First-principles data

monoclinic Na2MgSnSe4 (P2/m), metal: Na, role: anode by r2SCAN+rVV10 -> average discharge voltage to a 0.05 V cutoff vs. Na metal 0.94 V, gravimetric Na capacity (0.05 V lower cut-off) 425 mAh/g, ΔV/V (Na half-cell, discharged to 0.05 V) 127 %